Computed values

Compound	Space group	Functional	Remark	Result
rhombohedral BaSb2Te4	R-3m, No. 166	HSEsol	the crystal is unstable	energy given off on taking up O2 6.68 eV per molecule
trigonal Mo2S7	P3, No. 143	r2SCAN+rVV10	the crystal is unstable	energy given off on taking up O2 3.76 eV per molecule
monoclinic Cu2Se	C2/m, No. 12	r2SCAN+rVV10	the crystal is unstable	energy given off on taking up O2 3.92 eV per molecule
2H-MoS2	P63/mmc	r2SCAN+rVV10	-	energy given off on taking up O2 3.67 eV per molecule; mass that the first step takes up as O2 40.0 %
cubic Cu6GeWS8	F-43m, No. 216	r2SCAN	the crystal is unstable	energy given off on taking up O2 4.65 eV per molecule
monoclinic Cs2ZnSb2Te5	P2_1/m, No. 11	HSEsol	the crystal is unstable	energy given off on taking up O2 4.39 eV per molecule
TlGaSe2	P41212	r2SCAN+rVV10	-	energy given off on taking up O2 4.55 eV per molecule; mass that the first step takes up as O2 5.6 %
chalcopyrite CuInSe2	-	r2SCAN+rVV10	-	energy given off on taking up O2 4.09 eV per molecule; mass that the first step takes up as O2 7.1 %
CuSe2	P1	r2SCAN+rVV10	the crystal is unstable	energy given off on taking up O2 2.77 eV per molecule
orthorhombic Rb2ZnSb2Te5	Pnma, No. 62	HSEsol	-	energy given off on taking up O2 4.12 eV per molecule